compound; symmetry; case; method; result
hexagonal MnCuGa; P6̄2m; (101̄0) surface, d_slab = 14.1 Å; PBEsol+DMFT; "maximum PM-phase persistent d-shell moment 3.719 Bohr magnetons; maximum instantaneous local moment of a d shell 3.822 Bohr magnetons"
NiAu₂; -; film with its surfaces parallel to the (001) planes, around 13 angstroms thick, outermost gold swapped out for silver; PBEsol+DMFT; "maximum PM-phase persistent d-shell moment 0.432 Bohr magnetons; maximum instantaneous local moment of a d shell 1.014 Bohr magnetons; quasiparticle mass enhancement 2.471"
trigonal CoPd; P3m1; -; PBEsol+DMFT; "maximum PM-phase persistent d-shell moment 1.397 Bohr magnetons; maximum instantaneous local moment of a d shell 1.854 Bohr magnetons"
orthorhombic TiVO₄; C222₁; (110) surface, d_slab = 4.6 Å; PBEsol+DMFT; "maximum PM-phase persistent d-shell moment 0.899 Bohr magnetons; maximum instantaneous local moment of a d shell 1.578 Bohr magnetons"
Fe3Te8; R-3; -; PBEsol+DMFT; "maximum PM-phase persistent d-shell moment 1.077 Bohr magnetons; maximum instantaneous local moment of a d shell 1.916 Bohr magnetons"
tetragonal Fe₂TlSe₂; I4/mmm; substitutional zinc on the iron site, sublattice concentration 1/10; PBEsol+DMFT; "maximum PM-phase persistent d-shell moment 2.869 Bohr magnetons; maximum instantaneous local moment of a d shell 2.984 Bohr magnetons"
tetragonal YFe₂BSi; I4mm; (100) surface, d_slab = 3.7 Å; PBEsol+DMFT; "maximum PM-phase persistent d-shell moment 1.965 Bohr magnetons; maximum instantaneous local moment of a d shell 2.404 Bohr magnetons"
CuP2O4H4; P21/c; Si substituting for P, 25% Si; PBEsol+DMFT; "maximum PM-phase persistent d-shell moment 0.847 Bohr magnetons; maximum instantaneous local moment of a d shell 0.942 Bohr magnetons"